* amorphous Al2O3 with 7.2 OH per 100 Å² of surface, reaction O-H* + AlMe3 → O-AlMe2* + CH4 (AlMe3 = trimethylaluminium), 1.11 nm² cell: r²SCAN+rVV10 (remark: this method missed its lab check on barriers; a lower path may exist; one patch of a glass that a learned potential made; the slab has a lower form) ETS − E(separated reactants) -1.53 eV
* amorphous Si3N4 with 4.3 NH2 and 4.3 NH per 100 Å² of surface, reaction RuCpEt(CO)2 → RuC9H10O2* (in which the surface's Si-N bond parts; RuCpEt(CO)2 = dicarbonyl(cyclopentadienyl)(ethyl)ruthenium) at a full inhibitor layer of acetylacetone (enol) (bound by Hacac + NH2* → C5H7O2* + NH3; 3.4 per nm²), less one molecule per cell,, 1.16 nm² cell: rev-vdW-DF2//r²SCAN+rVV10 (remark: not checked against measurements; its edge-sharing tetrahedra may be unusually reactive; one patch of a glass that a learned potential made; the slab has a lower form) ETS − E(separated reactants) 1.41 eV, activation energy from the adsorbed state 2.19 eV, shift of the transition-state energy by the inhibitor, inhibited less uninhibited surface, each at its best site 1.02 eV, adsorbed-product state energy with respect to the isolated reactants 0.89 eV
* glassy SiO2, reaction Si-O + HBr → Si-Br + H-O of one molecule with one Si-O bond, at one 1.6 Å bond picked as typical, with the attacked Si bonded to 4 O, and the leaving O to 2 Si at an angle of 165° to the bond: r²SCAN on r²SCAN+rVV10 geometries (remark: barely checked against measurements; a learned potential made the glass; probably about 0.2 eV too low, to judge by coupled cluster on molecules; the attacked bond doesn't fully break) reaction barrier measured from the free molecule and the empty glass 2.09 eV, E_act with respect to the molecule's most favorable state next to the bond 2.24 eV
* TiN(100) (clean surface), reaction [C4H7O]* + Mo(NtBu)2(NMe2)2 → NMe2* + [C4H7O]Mo(NtBu)2(NMe2)* (Mo(NtBu)2(NMe2)2 = bis(tert-butylimido)bis(dimethylamido)molybdenum) at a full inhibitor layer of butanal (bound by butanal → C4H7O* + ½ H2; 5.6 per nm²), less one molecule per cell,, 1.78 nm² cell: rev-vdW-DF2//r²SCAN+rVV10 (remark: not checked against measurements; an unconfirmed saddle) ETS − E(separated reactants) 1.87 eV, activation energy from the adsorbed state 2.53 eV
* clean ruthenium (0001) surface, reaction Hf(NMe2)4 → Hf(NMe2)3* + NMe2* (Hf(NMe2)4 = tetrakis(dimethylamido)hafnium) at a full inhibitor layer of benzotriazole (bound by benzotriazole → C6H5N3*; 1.9 per nm²), 1.57 nm² cell: rev-vdW-DF2//r²SCAN+rVV10 (remark: not checked against measurements; an unconfirmed saddle) ETS − E(separated reactants) -0.43 eV, activation energy from the adsorbed state 0.54 eV, shift of the transition-state energy by the inhibitor, inhibited less uninhibited surface, each at its best site 2.12 eV
* bare W(110), reaction Mo(NtBu)2(NMe2)2 → Mo(NtBu)2(NMe2)* + NMe2* (Mo(NtBu)2(NMe2)2 = bis(tert-butylimido)bis(dimethylamido)molybdenum) at a full inhibitor layer of butylphosphonic acid (bound by BuPO3H2 → PC4H10O3* + ½ H2; 5.4 per nm²), 1.48 nm² cell: r²SCAN+rVV10 (remark: not checked against measurements; a surface atom is drawn up, over an unknown barrier; from a constrained structure, not a true saddle; its electronic state is in doubt) ETS − E(separated reactants) 10.87 eV, activation energy from the adsorbed state 11.59 eV, shift of the transition-state energy by the inhibitor, inhibited less uninhibited surface, each at its best site 16.31 eV
* amorphous HfO2, reaction Hf-O + H2 → Hf-H + H-O of one molecule with one Hf-O bond, mean over 3 typical bonds: rev-vdW-DF2 on r²SCAN+rVV10 geometries (remark: barely checked against measurements; a learned potential made the glass; probably about 0.2 eV too low, to judge by coupled cluster on molecules; the search is unsure in glasses with a metal; at some sites the attacked bond doesn't fully break; at some sites a higher saddle may lie on the way) reaction barrier measured from the free molecule and the empty glass 2.34 eV
* hydrogenated amorphous silicon carbide (a-SiC:H, 42 at.% H, Si40C44H60 cell), reaction Si-CH3 + NH3 → Si-NH2 + CH4 of one molecule with one Si-CH3 bond, mean over 3 typical bonds: r²SCAN+rVV10 (remark: barely checked against measurements; the glass is a bond-switching model; probably about 0.2 eV too low, to judge by coupled cluster on molecules) reaction barrier measured from the free molecule and the empty glass 2.59 eV, E_act with respect to the molecule's most favorable state next to the bond 2.58 eV
* clean molybdenum (110) surface, reaction Mo(cht)(CO)3 → Mo(cht)(CO)2* + CO* (Mo(cht)(CO)3 = tricarbonyl(cycloheptatriene)molybdenum) at a full inhibitor layer of aniline (bound by aniline → C6H6N* + ½ H2; 2.6 per nm²), less one molecule per cell,, 1.54 nm² cell: r²SCAN+rVV10 (remark: not checked against measurements; a spectator ligand has slipped on or left its metal; an unconfirmed saddle) ETS − E(separated reactants) -4.16 eV, activation energy from the adsorbed state 1.18 eV, shift of the transition-state energy by the inhibitor, inhibited less uninhibited surface, each at its best site 1.44 eV